First-principles data

KO₃ (potassium ozonide) (space group I4/mcm) / r2SCAN meta-GGA / enthalpy of formation -0.67 eV/atom [expt.: formation enthalpy = -62.2 kcal/mol (298 K)]
LaMg₄Ni₂ (space group I4/mmm) / r2SCAN meta-GGA / enthalpy of formation 0.12 eV/atom